Simulation summary

With PET-MAD-S 1.6 (machine-learned potential), we obtain for MgAg$_{2}$GeSe$_{4}$ (Ama2) an E$_{form}$ of -0.54 eV atom⁻¹. Calculations on VNi (Pmma) with PBEsol yield an E$_{form}$ of -0.21 eV atom⁻¹. Calculations on Ti$_{4}$MoIr$_{3}$ (I4/mmm) with r²SCAN yield an E$_{form}$ of -0.87 eV atom⁻¹. With rVV10, we obtain for C$_{10}$H$_{8}$Br$_{2}$F$_{2}$Sb$_{2}$Pt (P$\bar{1}$) an E$_{form}$ of -0.09 eV atom⁻¹. Calculations on SrCaCo$_{4}$C$_{4}$ (I422) with r²SCAN yield an E$_{form}$ of 0.17 eV atom⁻¹. With PBEsol, we obtain for CrPd$_{4}$Au$_{3}$ (I4/mmm) (ferromagnetic configuration) an E$_{form}$ of -0.07 eV atom⁻¹. With HSE06, we obtain for ordered CdSe$_{0.125}$Te$_{0.875}$ (Pmm2) an E$_{form}$ of -0.62 eV atom⁻¹. Calculations on Cu$_{4}$Al$_{3}$ (Immm) with PET-MAD-S 1.6 (machine-learned potential) yield an E$_{form}$ of -0.16 eV atom⁻¹. With HSE06, we obtain for MgLaIrGe$_{2}$ (F222) (ordered F222 structure) (remark: doubtful: it includes the strain energy of another functional's geometry) an E$_{form}$ of -0.73 eV atom⁻¹. Calculations on Ta4Ru5Al (P4/mmm) with BEEF-vdW yield an E$_{form}$ of -0.45 eV atom⁻¹. Calculations on NdSb$_{2}$O$_{4}$Cl (P4/mmm) with BEEF-vdW yield an E$_{form}$ of -2.03 eV atom⁻¹. Calculations on Li$_{2}$CuSbS$_{4}$ (Pc) with PET-MAD-S 1.6 (machine-learned potential) yield an E$_{form}$ of -0.78 eV atom⁻¹.